Ni<sub>2</sub>FeGa (space group P4/mmm, #123) by r2SCAN -> local magnetic moment on Ni 0.61 Bohr magnetons, local magnetic moment on Fe 2.96 Bohr magnetons, local magnetic moment on Ga -0.05 Bohr magnetons
Rb<sub>2</sub>BaLaF<sub>8</sub> (space group I-4m2, #119) by r2SCAN -> local magnetic moment on F 0.13 Bohr magnetons
Zr<sub>3</sub>FeZn<sub>2</sub> (space group Cmmm, #65) by r2SCAN -> local magnetic moment on Fe 1.89 Bohr magnetons
Sc<sub>2</sub>TaNbGe<sub>2</sub> (space group P-4m2, #115) by r2SCAN -> local magnetic moment on Sc 0.26 Bohr magnetons, local magnetic moment on Ta 0.07 Bohr magnetons, local magnetic moment on Nb 0.09 Bohr magnetons
CrPd<sub>4</sub>CuGa<sub>2</sub> (space group P4/mmm, #123) by r2SCAN -> local magnetic moment on Cr 3.61 Bohr magnetons, local magnetic moment on Pd 0.12 Bohr magnetons, local magnetic moment on Cu 0.07 Bohr magnetons
CaBi<sub>2</sub>NpO<sub>8</sub> (space group Cmmm, #65) by r2SCAN -> local magnetic moment on Np 1.04 Bohr magnetons
Ba<sub>4</sub>ZnNb<sub>3</sub>O<sub>12</sub> (space group Im-3m, #229) by r2SCAN -> local magnetic moment on Nb 0.15 Bohr magnetons
HgCo(SeCN)<sub>4</sub> (space group I-4, #82) by r2SCAN -> local magnetic moment on Co 2.39 Bohr magnetons
CaAgCu2F8 (space group I-4) by r²SCAN+U -> local magnetic moment on Ag 0.60 Bohr magnetons
Cr<sub>2</sub>CoIr (space group P4/mmm, #123) by r2SCAN -> local magnetic moment on Co 1.23 Bohr magnetons, local magnetic moment on Ir 0.12 Bohr magnetons
Cu<sub>2</sub>FeBr<sub>6</sub> (space group C2/c, #15) by r²SCAN+U+rVV10 -> local magnetic moment on Cu 0.31 Bohr magnetons
Cu<sub>3</sub>NiS<sub>4</sub> (space group I-42m, #121) by r2SCAN -> local magnetic moment on Ni 1.04 Bohr magnetons, local magnetic moment on S 0.06 Bohr magnetons
La3Fe2Ga3 (space group C2/m) by r2SCAN -> local magnetic moment on Fe 2.29 Bohr magnetons
Ba3SnN (space group Pm-3m) by r²SCAN+rVV10 -> local magnetic moment on Sn 0.24 Bohr magnetons, local magnetic moment on N 0.33 Bohr magnetons
MgFe<sub>4</sub>Rh<sub>5</sub> (space group P4/mmm, #123) by r2SCAN -> local magnetic moment on Mg -0.04 Bohr magnetons
MgCo (space group Fd-3m, #227) by r2SCAN -> local magnetic moment on Mg -0.06 Bohr magnetons
Mn<sub>4</sub>FeNi<sub>15</sub> (space group P4/mmm, #123) by r2SCAN -> local magnetic moment on Fe 3.16 Bohr magnetons
RhPd2 (space group Immm) by r2SCAN -> local magnetic moment on Rh 1.42 Bohr magnetons, local magnetic moment on Pd 0.51 Bohr magnetons
Y<sub>3</sub>InO (space group P6<sub>3</sub>/mmc, #194) by r2SCAN -> local magnetic moment on Y 0.15 Bohr magnetons, local magnetic moment on In -0.09 Bohr magnetons
La<sub>3</sub>Co<sub>2</sub>Sn<sub>7</sub> (space group Cmmm, #65) by r2SCAN -> local magnetic moment on Co 0.71 Bohr magnetons
NaAg2CuF6 (space group P21/c) by r²SCAN+U -> local magnetic moment on Ag 0.07 Bohr magnetons, local magnetic moment on Cu 1.16 Bohr magnetons
Ni<sub>14</sub>IrGe (space group Amm2, #38) by r2SCAN -> local magnetic moment on Ir 0.36 Bohr magnetons
MnAl<sub>2</sub>AsO<sub>8</sub> (space group Cmmm, #65) by r²SCAN+U -> local magnetic moment on Mn 2.52 Bohr magnetons
Ni<sub>4</sub>Pt<sub>2</sub>O<sub>9</sub> (space group P-3c1, #165) by r²SCAN+U -> local magnetic moment on Pt -0.09 Bohr magnetons